Calculated properties

hexagonal InGaO3 (P63/mmc), +0.75% shear deformation between [0001] and [11-20]
functional: DFT (r2SCAN)
calculated minimum vertical band gap: 2.458 eV
measured: unstrained InGaO3 (β-Ga2O3 type, C2/m): band gap = 3.3 eV (approximate)

PtPdS4 (P21/c), keeping the PtPdSe4 lattice
functional: r2SCAN+rVV10
remark: without LO-TO splitting
highest phonon wavenumber at q = 0 (without LO–TO splitting): 404 cm^-1

SiGe9 (I-4m2), -1.6% uniaxial strain along [110]
functional: GFN1-xTB (tight binding)
lowest zone-center optical phonon frequency (negative if imaginary): 49.17 cm^-1

Sn3Se2Te4 (P-3m1)
functional: HSE06+D3(BJ)
density of electronic states g(E) within roughly 0.2 eV on either side of the Fermi level: 0.446 states/eV per atom

LiSr2CuO4 (P4/mmm)
functional: optB86b-vdW
formation energy: -2.17 eV atom⁻¹

KAgZrF6 (P312)
functional: DFT (r2SCAN)
a-axis length: 6.059 Å
mass per unit volume: 3.529 g/cm3
⟨d_NN⟩: 2.143 Å

Ba2Nb2O7 (C2/m), pressure: 4 GPa
functional: AM05
remark: doubtful: it relaxed to a cell whose proportions differ from the given one's by over 8%
volume per atom: 17.6 A^3/atom

V3Mo5 (P4/mmm), pressure: 8 GPa
functional: r2SCAN+rVV10
volume per atom: 14.1 A^3/atom

Ti3Nb3W2Al4 (I4/mmm)
functional: optB86b-vdW
volume per atom: 16.3 A^3/atom

ordered Ga0.8Al0.2Sb (Imm2)
functional: DFT (PBEsol)
polycrystalline shear wave velocity: 2.416 km s⁻¹
elastic-constant Debye temperature T_D: 261.0 K

LiLaNCl (R3m)
functional: DFT (PBEsol)
low-frequency dielectric constant: 14.0

TiFeCoGa (F-43m), keeping the TiFeCoAl lattice
functional: TPSS
density of electronic states g(E) within roughly 0.2 eV on either side of the Fermi level: 0.166 states/eV per atom
average v_F: 2.102 10⁵ m/s
largest local magnetic moment (spin contribution): 0.000 Bohr magnetons

trigonal BaSi2 (P-3m1), +1.2% uniaxial strain along [0001]
functional: DFT (r2SCAN)
mean transverse strain ε_trans: -0.196 %

AgIn2PSe2 (I-4m2), (001) biaxial strain, ε = +1%
functional: hybrid DFT (HSE06)
volume per atom: 27.6 A^3/atom

ScGaAl2N4 (R3m), +2.25% biaxial strain in the (0001) plane, other dimensions held
functional: DFT (LDA)
E_strain: 15.34 meV per atom
average in-plane normal stress (+ tensile, − compressive): 9.368 GPa

ScHfTaO6 (P42nm)
functional: DFT (PBEsol)
remark: doubtful
electron effective mass: 1.43 mₑ

BeZn3SSe3 (P3m1)
functional: DFT (PBEsol)
electron effective mass: 0.15 mₑ

Sc3Sb2 (R-3m)
functional: DFT (LDA)
volume per atom: 24.1 A^3/atom

Ti2Zn3Ga (Pmm2)
functional: MACE-MPA-0 (machine-learned potential)
formation energy: -0.26 eV atom⁻¹

CaCuO2 (P4/mmm), +2% biaxial strain in the (100) plane
functional: hybrid DFT (HSE06)
volume per atom: 12.0 A^3/atom

Au2AgNiIn2 (P-4m2)
functional: PET-OMat-S (machine-learned potential)
formation energy: 0.00 eV atom⁻¹

Ni4InSb (C2/m), keeping the Ni4AgSb lattice
functional: DFT (r2SCAN)
lowest zone-center optical phonon frequency (negative if imaginary): 51.31 cm^-1

YNi2Al (P63/mmc), keeping the ScNi2Al lattice
functional: HSEsol
calculated E_gap: 0.00 eV

Hf2GeS4Se2 (Cm), -1.5% strain along [010], no Poisson relaxation
functional: r2SCAN+D3(BJ)
lowest zone-center optical phonon frequency (negative if imaginary): 57.72 cm^-1